* gaseous YOF⁺, doublet, cation of: fluorooxoyttrium: ωB97X-D3(BJ) Hirshfeld charge on the Y atom 1.52 e, Hirshfeld charge on the O atom -0.24 e, Hirshfeld charge on the F atom -0.28 e, Hirshfeld spin population on the Y atom 0.05, Hirshfeld spin population on the O atom 0.94, Hirshfeld spin population on the F atom 0.01
* gaseous YCl2(SMe)⁻, doublet, anion of: dichloro(methanethiolato)yttrium: ωB97X-D3(BJ) Hirshfeld charge on the Y atom 0.17 e, Hirshfeld charge on each Cl atom -0.39 e, Hirshfeld charge on the methanethiolato ligand -0.38 e, Hirshfeld spin population on the Y atom 0.89, Hirshfeld spin population on each Cl atom 0.02, Hirshfeld spin population on the methanethiolato ligand 0.07